crystal  symmetry  case  method  result
La2InGaO6  P21/c  -  r2SCAN, of the electrons alone, at long wavelengths  real part of the refractive index 2.130; n_max − n_min 0.031
thallium fluoride-I  -  -  a fit to the RPA's screening (on r2SCAN's bands)  screening parameter μ 1.21 Å⁻¹
Tl2Ge4O9  P6_3/m  -  r2SCAN meta-GGA  cell volume per atom 14.1 Å3/atom
Rb2NaBiCl6  R-3  -  r2SCAN+rVV10  magnetic moment per atom 0.00 μ_B/atom
Hg5Cl4  C2/m  -  r2SCAN+rVV10  calculated density 7.86 g cm⁻³; decomposition energy (negative if stable) 63 meV atom⁻¹; cohesive energy 1.59 eV per atom
CaCu3Zn2  Cmmm  -  r2SCAN meta-GGA  magnetic moment per atom 0.00 μ_B/atom
LiNbO2 (lithium niobite)  R3m  temperature: 300, grain: 20  Boltzmann equation in PET-MAD, on a structure that the potential relaxed and DFT didn't  mean phonon thermal conductivity κ_ph at room temperature from the Peierls-Boltzmann equation with a learned interatomic potential 17.42 W/(m K); largest principal value of the lattice thermal conductivity tensor at room temperature (machine learning interatomic potential, phonon BTE) 23.34 W/(m K); smallest eigenvalue of κ_lat (ML potential, phonon BTE, T = 300 K) 5.59 W/(m K); highest-to-lowest directional ratio of lattice thermal conductivity κ_l at room temperature obtained by solving the BTE with a machine learning potential (MLP) 4.18; average isotopically pure lattice thermal conductivity at room temperature (BTE, machine-learning potential) 17.52 W/(m K); avg. phonon linewidth/frequency (300 K, BTE, ML potential) 2.6 %
Li2MgSb  F-43m  -  r2SCAN meta-GGA  calculated band gap 0.00 eV